DFT results

With HSE06, we obtain for cubic lanthanum aluminum oxide La3AlO (space group Pm-3m) (+1.12% shear strain between [110] and [001]) a density of states within about 0.2 eV of the Fermi energy of 0.453 states/eV per atom, an E_strained − E_unstrained of 0.326 meV/atom and a shearing stress (τ) of 0.403 GPa.

Calculations on tetragonal yttrium nickel mercury germanide YNiHgGe2 (space group I-4m2) (+1.5% biaxial strain in the (001) plane) with PBEsol yield a density of states within about 0.2 eV of the Fermi energy of 0.265 states/eV per atom, an E_strained − E_unstrained of 3.481 meV/atom and a direction-averaged in-plane stress σip (positive for tension) of 1.853 GPa.

With r2SCAN, we obtain for trigonal TiWSe2Te2 (space group P3m1) (on the lattice of NbWSe2Te2) a density of states within about 0.2 eV of the Fermi energy of 0.234 states/eV per atom.

With r2SCAN+D3(BJ), we obtain for CrB-type VB (space group Cmcm) (-1.2% biaxial strain in the (100) plane) a density of states within about 0.2 eV of the Fermi energy of 0.274 states/eV per atom, a ⟨vF⟩ of 4.254 10⁵ m/s, an E_strained − E_unstrained of 5.626 meV/atom and a direction-averaged in-plane stress σip (positive for tension) of -8.617 GPa.

With r2SCAN, we obtain for hexagonal intermetallic Ta5Zn (space group P-62m) a density of states within about 0.2 eV of the Fermi energy of 1.286 states/eV per atom.

With HSE06, we obtain for β-titanium a density of states within about 0.2 eV of the Fermi energy of 1.766 states/eV per atom and a ⟨vF⟩ of 3.679 10⁵ m/s.

With HSE06, we obtain for cubic intermetallic ScCdNi4 (space group F-43m) (+2% uniaxial strain along [001], other dimensions held) a density of states within about 0.2 eV of the Fermi energy of 0.455 states/eV per atom, an E_strained − E_unstrained of 3.388 meV/atom and a tension-positive uniaxial stress of 4.007 GPa.

Calculations on Ti2WIn (space group P4/mmm) (+3% uniaxial strain along [110], other dimensions held) with HSE03+SOC yield a density of states within about 0.2 eV of the Fermi energy of 0.499 states/eV per atom, a ⟨vF⟩ of 3.920 10⁵ m/s, an E_strained − E_unstrained of 12.59 meV/atom and a tension-positive uniaxial stress of 7.503 GPa.